compound	symmetry	system	theory	remark	surface energy [J/m2]
hollandite KRu4O8	-	(3 0 1) facet	DFT-r2SCAN	-	1.2
MnCu	#123	(1 1 0) facet	DFT-r2SCAN	-	1.6
MnRhAl2	#139	(1 0 0) facet	DFT-PBEsol	-	2.1
Nb4GaC3	P63/mmc	(10-12) surface	DFT-r2SCAN	-	2.4
Ag2MgSnS4	#111	(0 0 1) facet	DFT-r2SCAN	-	0.3
ScTiFe3Si	#186	(11-23) facet	DFT-r2SCAN	-	2.3
BaCoPd4	P-6m2	(11-20) surface	DFT-PBEsol	-	1.3
Zr3Co3GaGe2	#189	(11-21) facet	DFT-r2SCAN	-	1.9
Rb3K(BF4)4	#6	(2 1 0) facet	DFT-r2SCAN	-	0.2
Tl3In2O5(OH)5	#31	(0 1 1) facet	r2SCAN+rVV10	may be polar	1.1
ZrNb2MnFe4	#160	(01-12) facet	DFT-r2SCAN	-	2.4
Mn4PdPt3	#139	(1 1 0) facet	DFT-r2SCAN	-	2.0
K8Ag2MoS8	#5	(1 1 0) facet	DFT-r2SCAN	may be polar	0.2
CaGaBr3	#167	(01-12) facet	DFT-r2SCAN	-	0.1
Hf8C2N3	#12	(1 1 0) facet	DFT-r2SCAN	-	2.3
Nb6BiSb	#210	(3 2 1) facet	DFT-r2SCAN	-	2.1